An O atom (bonded to 3 In and 1 Ga; 2.85 Å from the defect) at an O vacancy holding two H (charge 0; as two H on metals; the missing O was bonded to 2 Ga and 1 Zn; nearest metals Ga at 1.9 Å, Zn at 2.1 Å, Ga at 2.2 Å, In at 3.4 Å and Ga at 3.7 Å) in a-InGaZnO4 (low density, 5.24 g/cc) was studied in r²SCAN (remark: not checked against measurements; a learned potential made the glass; with the core hole its sign may differ), where its O 1s binding energy shift without final-state effects, relative to the O average in the defect-free film equals 0.32 eV and its defect-induced initial-state shift in the O 1s binding energy of the same atom equals -0.03 eV.